Calculated properties

- surface reaction HfI4* + SiH3* → HfI3* + SiH3I* on an Si-terminated (210) slab of HfSi (axes b < c < a): rev-vdW-DF2 TS Hf···I distance (bond cleavage) 4.01 Å, I-Si separation at the saddle point for the nascent bond 3.02 Å, TS imaginary mode frequency with a frozen slab (absolute value) 35 cm^-1, net QTAIM charge on the adsorbate in the transition state -0.93 e, zero-point energy contribution to the forward activation barrier 0.02 eV